Calculated properties

| Formula | Space group | Theory | HSE06 band gap including spin-orbit coupling [eV] | Δ_SO (HSE06+SOC) [eV] | HSE06 spin-splitting energy ΔE at the VBM [meV] | HSE06 linear spin-splitting constant α_VBM [eV Å] | Relative weight of the Rashba component in the HSE06 valence-band-edge spin texture [%] | Conduction-band-edge spin splitting calculated with HSE06 [meV] |
|---|---|---|---|---|---|---|---|---|
| trigonal Cd3Se2S | P3m1 | HSE06 with spin-orbit coupling | 1.46 | 0.341 | 0.000 | 0.03 | 0.00 | 0.000 |